CdMgS₂ in P4̄m2, (100) surface, CdMgS2 termination above CdMgS2, from the bulk band edges by HSE06 -> electron affinity 3.81 eV
SnBaS₃ in Pnma, (011) surface, Ba termination above S, from the bulk band edges by HSE06 -> electron affinity 3.90 eV
SnB₂O₃F₂ in P31m, (101̄0) surface, a half-occupied layer of SnO termination above BF, from the bulk band edges by r²SCAN -> electron affinity 1.71 eV
Ag2InGaTe2Se2 in C2, (20-1) surface, ending in AgInTe2 over AgGaSe2, from the bulk band edges by r2SCAN+rVV10 -> electron affinity 4.76 eV
HfMg₆S₈ in Fm3̄m, (210) surface, Mg₂HfS₄ termination above Mg₄S₄, from the bulk band edges by r²SCAN -> electron affinity 3.35 eV
ZnV2O6 in Pbcn, (010) surface, ending in 2 O over 4 O, from the bulk band edges by r²SCAN -> electron affinity 6.24 eV
B₄C in Cm, (001) surface, 2 B termination above BC, from the bulk band edges by HSE06 -> electron affinity 2.46 eV
WMgSr₂O₆ in Fm3̄m, (111) surface, a half-occupied layer of Mg termination above SrO₃, from the bulk band edges by HSE06 -> electron affinity 0.65 eV
Ba2P7Br in P21/m, (100) surface, ending in Ba over Br, from the bulk band edges by r2SCAN+rVV10 -> electron affinity 2.25 eV
AuCdCsS₂ in Cmme, (111) surface, a half-occupied layer of Cs termination above a half-occupied layer of Au, a half-occupied layer of Cs and Cd, from the bulk band edges by HSE06 -> electron affinity 1.67 eV
CdMgSe₂ in P4̄m2, (100) surface, CdSe termination above MgSe, from the bulk band edges by HSE06 -> electron affinity 4.21 eV
SrP₇ in P2₁/c, (102̄) surface, Sr termination above P, from the bulk band edges by HSE06 -> electron affinity 2.64 eV